CoSi [P213], B trapped at a vacancy of Co, B next to 3 Co and 4 Si by DFT (r2SCAN) (remark: not checked against measurements) -> interstitial B–vacancy binding energy without zero-point correction (positive = attractive) 0.43 eV, binding energy E$_{b}$ between the vacancy and the B interstitial (zero-point vibrations included, positive if binding is favourable) 0.48 eV
vanadium aluminium carbide (V$_{2}$AlC) [P6$_{3}$/mmc, No. 194], B trapped at a vacancy of Al, B adjacent to 6 V and 6 Al by DFT (r2SCAN) (remark: not checked against measurements) -> interstitial B–vacancy binding energy without zero-point correction (positive = attractive) 2.61 eV, binding energy E$_{b}$ between the vacancy and the B interstitial (zero-point vibrations included, positive if binding is favourable) 2.68 eV